Simulation summary

* dissociation of adsorbed Ni(NO) into Ni* and NO* on Ni/Si-terminated NiSi(111): RPBE//rev-vdW-DF2 (remark: the surface itself rearranges) barrier height from the adsorbed reactant to the transition state 1.01 eV
* free-standing (011) slab of polar orthorhombic (Pca21) HfO2 with 8 cation layers, polar c axis, F⁻ adsorption on the positive face and F-for-O substitution on the negative face, 1 of each per 37 Å² surface cell: r2SCAN+rVV10 (remark: not checked against measurements) cation layer 1 effective coordination number (layers numbered from the +P face) 5.5, cation layer 2 effective coordination number (layers numbered from the +P face) 6.5, cation layer 3 effective coordination number (layers numbered from the +P face) 6.8, cation layer 4 effective coordination number (layers numbered from the +P face) 6.7, cation layer 5 effective coordination number (layers numbered from the +P face) 6.7, cation layer 6 effective coordination number (layers numbered from the +P face) 6.7
* amorphous 1:3:2 indium-gallium-zinc oxide, Zn atom (bonded to 4 O; 3.96 Å from the defect) at interstitial H (charge -1; as H on metal; nearest metals Ga at 1.6 Å, Zn at 1.8 Å, Ga at 3.0 Å, Ga at 3.3 Å and Zn at 3.4 Å): LAK on r2SCAN geometries (remark: such values missed their lab check; a learned potential made the glass; usually not the lowest form at this charge) electric quadrupole interaction constant C_Q(⁶⁷Zn) 52.4 MHz
* amorphous Si3N4 surface with 4.3 NH2 nm⁻² and 4.3 NH nm⁻², reaction N-H* + Ru(dmbd)(CO)3 → N-Ru(CO)3(dmbd·H)* (Ru(dmbd)(CO)3 = tricarbonyl(2,3-dimethylbutadiene)ruthenium), surface cell area 1.16 nm²: rev-vdW-DF2//r2SCAN+rVV10 (remark: not checked against measurements; its edge-sharing tetrahedra may be unusually reactive; one patch of a glass that a learned potential made; the slab has a lower form) reaction energy to the adsorbed products, relative to the separated reactants 0.65 eV
* Ru(0001), with a full layer of H in fcc hollows, surface Ru atom (bonded to 9 Ru, and to F of the adsorbate; level with the adsorbate-free surface's top heavy atom) beside adsorbed atomic F, coverage 0.99 per nm²: PBEsol ΔSCF on r2SCAN+rVV10 geometries (remark: its lab check passed, but had no case like this; at best metastable, as a reacted form is lower) Fermi-referenced Ru 3d5/2 XPS binding energy calibrated to a single measured peak 280.26 eV, Ru 3d5/2 core-level shift with respect to the substrate line 0.27 eV
* gas-phase dissociative ionization e⁻ + MoCpH(CO)2 → MoCp(CO)2⁺ + H + 2 e⁻: B2GP-PLYP-D3(BJ)//ωB97X-D3(BJ) (remark: not checked against measurements; a ground state's spin is unsure) reaction threshold energy from thermochemistry at 0 K 9.70 eV
* amorphous In-Ga-Zn oxide (In:Ga:Zn = 5:1:3), O atom (of a hydroxyl; neighbours In at 2.09 Å (which has 6 O), In at 2.15 Å (6 O); H at 1.002 Å; 1.0 Å from the defect) at interstitial H (charge +1; as a hydroxyl; nearest metals In at 2.5 Å, In at 2.5 Å, In at 3.0 Å, In at 3.0 Å and In at 3.0 Å): r2SCAN with half a core hole (remark: such values missed their lab check; a learned potential made the glass) O K-edge XAS onset shift vs. the same atom in the defect-free structure 1.71 eV, ΔE_centroid (O K-edge XAS, relative to the same atom without the defect) 1.79 eV
* Hf in place of one Al atom 4.9 Å below the Al/Sc-terminated Al3Sc(111) surface: rev-vdW-DF2 (remark: this method missed its lab check on pure metals) Hf-for-Al substitution energy vs. solid hafnium and aluminum 1.18 eV
* first intermediate in the cleavage of the In–O bond of the In2O3 cluster model In(OH)2(H2O)-OIn(OH)2(H2O) by H3PO4 in aqueous solution, 3 further explicit waters, etchant at 1 mol/L, a path on which the metal first binds the new group; at this point: with the bond whole and a new group other than water on the metal: ωB97M-V/SMD//B3LYP-D4 In–O(leaving group) Wiberg bond index 0.39, IAO atomic charge at the In centre 1.60 e, IAO charge on the leaving O -0.91 e
* amorphous indium-zinc oxide (1:5 In:Zn), O atom (bonded to 4 Zn; 3.79 Å from the defect) at interstitial H (charge +1; as a hydroxyl; nearest metals Zn at 2.5 Å, Zn at 2.5 Å, Zn at 2.5 Å, Zn at 2.6 Å and Zn at 2.7 Å): LAK on r2SCAN geometries (remark: such values missed their lab check; a learned potential made the glass) ¹⁷O quadrupole coupling C_Q (eQV_zz/h) 2.04 MHz
* Si0.5Ge0.5(100)(2×1) with one Cl per dimer atom, etch step (*Ge)(*Si)SiCl2 + Cl2(g) → (*Si)SiCl3 + *GeCl (Cl2 breaking the Si-Ge back bond; once the site has reacted with 1 Cl2), 1.22 nm² supercell: r2SCAN+rVV10 (remark: not checked against measurements; includes the strain of a crowded layer; one random arrangement of the alloy) initial-state adsorption energy E_ads (negative values indicate binding) -0.20 eV, ΔE from the separated reactants to the product -1.85 eV
* gaseous WCl2(NH2)⁻, anion of: amidodichlorotungsten: ωB97M-V//ωB97X-D3(BJ) (remark: a ground state's spin is unsure) spin multiplicity of the lowest electronic state 3
* cubic LiAl (space group Fd-3m, No. 227), Al–vacancy pair on the Li sublattice: r2SCAN + transition-state theory with r2SCAN vibrations (remark: this method missed its lab check on diffusion in compounds) lg D of the migrating defect, D in cm² s⁻¹, 300 °C -5.0
* gas-phase dissociation SiH3Me → SiH3 + CH3: PBE0-D3(BJ)//ωB97X-D3(BJ) (remark: not checked against measurements) BDE at 0 K 3.63 eV
* biaxially strained H-covered Si(001)-(2×1), ε = −3.0%, reaction GeH4(g) + H* → GeH3* + H2(g) (exchange with a surface group; the two bonds swap partners) at a surface Si atom, 2.22 nm² supercell: transition-state theory on RPBE//r2SCAN+rVV10 (remark: not checked against measurements; a lower path may exist) log10 of the gas-surface reaction rate in s⁻¹ per free site at a reactant gas pressure of 1 Torr and 400 °C -17.8, log10 of the gas-surface reaction rate in s⁻¹ per free site at a reactant gas pressure of 1 Torr and 600 °C -12.9, log10 of the gas-surface reaction rate in s⁻¹ per free site at a reactant gas pressure of 1 Torr and 800 °C -9.7, log10 of the gas-surface reaction rate in s⁻¹ per free site at a reactant gas pressure of 1 Torr and 1000 °C -7.5
* [Co(H2O)6]^2+ + C3H4N2 <=> [Co(C3H4N2)(H2O)5]^2+ + H2O (aqueous), ligand, in any protonation state: imidazole: r2SCAN-D4/SMD//B3LYP-D4 with 12 explicit outer waters (remark: the same calculation in ωB97M-V/SMD missed its lab check; the method's mean absolute error on like measurements is 1.9 log units) base-10 logarithm of the binding constant K at 25 °C 4.3